HSE06+D3 run on monoclinic C₅H₅FIN (P2₁/m, monoclinic) finished: theoretical bandgap = 3.05 eV